First-principles data

C4H6Cl10Ge4 [P-1, #2], uniaxial strain ε = -1% along [010]
functional: r2SCAN+D3(BJ)
ΔE vs. the undeformed cell: 0.038 meV atom⁻¹
uniaxial stress (tension positive): -0.096 GPa

GaRh3C [Pm-3m, #221]
functional: r²SCAN
shear modulus (VRH average): 81.20 GPa
E_Hill: 218.8 GPa
C11: 389.9 GPa
C12: 162.8 GPa
C44: 64.70 GPa
polycrystalline Poisson's ratio ν (Hill average): 0.347

Sn2Hg2AsSb3 [C2, #5]
functional: PET-OMAD-S (machine-learned potential)
lowest optical-branch frequency at the BZ center (negative for an imaginary mode): 22.57 cm⁻¹

Ag3Sr [P6_3/mmc, #194]
functional: HSE
ΔHf: -0.19 eV atom⁻¹